scalar-relativistic LDA run on neutral B atom interacting with a neutral Ir atom in vacuum, lowest-energy electronic solution found, vs. two non-interacting atoms (remark: not checked against measurements) finished: interaction energy at a separation of 0.2 Å = 6115.5 eV, interaction energy at a separation of 0.25 Å = 3739.5 eV, interaction energy at a separation of 0.3 Å = 2446.2 eV, interaction energy at a separation of 0.35 Å = 1656.8 eV, interaction energy at a separation of 0.4 Å = 1149.4 eV, interaction energy at a separation of 0.45 Å = 817.0 eV
scalar-relativistic PBE0 run on neutral In atom interacting with a neutral I atom in vacuum, lowest-energy electronic solution found, vs. two non-interacting atoms (remark: not checked against measurements) finished: interaction energy at a separation of 0.35 Å = 9481.0 eV, interaction energy at a separation of 0.4 Å = 6621.7 eV, interaction energy at a separation of 0.45 Å = 4808.0 eV, interaction energy at a separation of 0.5 Å = 3566.3 eV, interaction energy at a separation of 0.6 Å = 2019.9 eV, interaction energy at a separation of 0.7 Å = 1183.4 eV
scalar-relativistic PBE0 run on an isolated pair of neutral Li and Te atoms, lowest electronic state found, relative to the separate atoms (remark: not checked against measurements) finished: interaction energy at a separation of 0.8 Å = 85.07 eV, interaction energy at a separation of 0.9 Å = 54.37 eV, interaction energy at a separation of 1 Å = 35.85 eV, interaction energy at a separation of 1.1 Å = 24.27 eV, interaction energy at a separation of 1.2 Å = 16.64 eV, interaction energy at a separation of 1.3 Å = 11.31 eV
scalar-relativistic PBE0 run on neutral Cu atom interacting with a neutral Zr atom in vacuum, lowest-energy electronic solution found, vs. two non-interacting atoms (remark: not checked against measurements) finished: interaction energy at a separation of 1.2 Å = 44.48 eV, interaction energy at a separation of 1.3 Å = 27.71 eV, interaction energy at a separation of 1.4 Å = 17.17 eV, interaction energy at a separation of 1.5 Å = 10.53 eV, interaction energy at a separation of 1.6 Å = 6.314 eV, interaction energy at a separation of 1.8 Å = 1.797 eV
scalar-relativistic r2SCAN run on neutral Y atom interacting with a neutral Ru atom in vacuum, lowest-energy electronic solution found, vs. two non-interacting atoms (remark: not checked against measurements) finished: interaction energy at a separation of 1.3 Å = 36.89 eV, interaction energy at a separation of 1.4 Å = 19.93 eV, interaction energy at a separation of 1.5 Å = 9.422 eV, interaction energy at a separation of 1.6 Å = 3.067 eV, interaction energy at a separation of 1.8 Å = -2.564 eV, interaction energy at a separation of 2 Å = -3.833 eV
scalar-relativistic MP2 run on an isolated pair of neutral Nb and Ba atoms, lowest electronic state found, relative to the separate atoms (remark: not checked against measurements) finished: interaction energy at a separation of 0.9 Å = 414.0 eV, interaction energy at a separation of 1 Å = 273.4 eV, interaction energy at a separation of 1.1 Å = 182.2 eV, interaction energy at a separation of 1.2 Å = 122.0 eV, interaction energy at a separation of 1.3 Å = 81.97 eV, interaction energy at a separation of 1.4 Å = 54.05 eV
scalar-relativistic MP2 run on neutral Na atom interacting with a neutral Ru atom in vacuum, lowest-energy electronic solution found, vs. two non-interacting atoms (remark: not checked against measurements) finished: interaction energy at a separation of 0.25 Å = 5555.4 eV, interaction energy at a separation of 0.3 Å = 3617.3 eV, interaction energy at a separation of 0.35 Å = 2484.5 eV, interaction energy at a separation of 0.4 Å = 1782.0 eV, interaction energy at a separation of 0.45 Å = 1305.7 eV, interaction energy at a separation of 0.5 Å = 954.6 eV
scalar-relativistic MP2 run on neutral Ge atom interacting with a neutral W atom in vacuum, lowest-energy electronic solution found, vs. two non-interacting atoms (remark: not checked against measurements; lacks spin-orbit coupling, which matters here; less sure, as one determinant describes the pair poorly) finished: interaction energy at a separation of 1.3 Å = 44.57 eV
scalar-relativistic r2SCAN run on an isolated pair of neutral Ar and As atoms, lowest electronic state found, relative to the separate atoms (remark: not checked against measurements) finished: interaction energy at a separation of 1.8 Å = 5.189 eV, interaction energy at a separation of 2 Å = 3.043 eV, interaction energy at a separation of 2.2 Å = 2.153 eV, interaction energy at a separation of 2.4 Å = 1.362 eV, interaction energy at a separation of 2.6 Å = 0.748 eV, interaction energy at a separation of 2.8 Å = 0.402 eV
scalar-relativistic MP2 run on neutral Al atom interacting with a neutral Cu atom in vacuum, lowest-energy electronic solution found, vs. two non-interacting atoms (remark: not checked against measurements) finished: interaction energy at a separation of 1.1 Å = 33.90 eV, interaction energy at a separation of 1.2 Å = 21.47 eV, interaction energy at a separation of 1.3 Å = 13.64 eV, interaction energy at a separation of 1.4 Å = 8.274 eV, interaction energy at a separation of 1.5 Å = 4.598 eV, interaction energy at a separation of 1.6 Å = 2.070 eV
scalar-relativistic r2SCAN run on neutral Mn atom interacting with a neutral Zn atom in vacuum, lowest-energy electronic solution found, vs. two non-interacting atoms (remark: not checked against measurements) finished: interaction energy at a separation of 0.6 Å = 634.7 eV, interaction energy at a separation of 0.7 Å = 365.2 eV, interaction energy at a separation of 0.8 Å = 223.0 eV, interaction energy at a separation of 0.9 Å = 139.8 eV, interaction energy at a separation of 1 Å = 88.47 eV, interaction energy at a separation of 1.1 Å = 56.68 eV
scalar-relativistic ωB97M-V run on an isolated pair of neutral Na and Ag atoms, lowest electronic state found, relative to the separate atoms (remark: not checked against measurements) finished: interaction energy at a separation of 0.2 Å = 9482.2 eV, interaction energy at a separation of 0.25 Å = 5824.1 eV, interaction energy at a separation of 0.3 Å = 3817.1 eV, interaction energy at a separation of 0.35 Å = 2649.0 eV, interaction energy at a separation of 0.4 Å = 1907.2 eV, interaction energy at a separation of 0.45 Å = 1382.5 eV
scalar-relativistic r2SCAN run on neutral He atom interacting with a neutral Cu atom in vacuum, lowest-energy electronic solution found, vs. two non-interacting atoms (remark: not checked against measurements) finished: interaction energy at a separation of 0.05 Å = 11415.7 eV, interaction energy at a separation of 0.07 Å = 7174.3 eV, interaction energy at a separation of 0.1 Å = 4216.2 eV, interaction energy at a separation of 0.125 Å = 2954.8 eV, interaction energy at a separation of 0.15 Å = 2168.7 eV, interaction energy at a separation of 0.2 Å = 1258.8 eV
scalar-relativistic Hartree-Fock run on neutral Kr atom interacting with a neutral Rh atom in vacuum, lowest-energy electronic solution found, vs. two non-interacting atoms (remark: not checked against measurements) finished: interaction energy at a separation of 2.2 Å = 2.135 eV, interaction energy at a separation of 2.4 Å = 1.130 eV, interaction energy at a separation of 2.6 Å = 0.648 eV, interaction energy at a separation of 2.8 Å = 0.403 eV, interaction energy at a separation of 3 Å = 0.266 eV
scalar-relativistic r2SCAN run on neutral Rb atom interacting with a neutral Cs atom in vacuum, lowest-energy electronic solution found, vs. two non-interacting atoms (remark: not checked against measurements) finished: interaction energy at a separation of 2.4 Å = 3.578 eV, interaction energy at a separation of 2.6 Å = 2.046 eV, interaction energy at a separation of 2.8 Å = 1.192 eV, interaction energy at a separation of 3 Å = 0.690 eV, interaction energy at a separation of 3.25 Å = 0.307 eV, interaction energy at a separation of 3.5 Å = 0.061 eV
scalar-relativistic Hartree-Fock run on neutral Na atom interacting with a neutral Cd atom in vacuum, lowest-energy electronic solution found, vs. two non-interacting atoms (remark: not checked against measurements) finished: interaction energy at a separation of 3 Å = 0.208 eV